BaRhZn2 (R3m) by HSE06 → calculated band gap 0.00 eV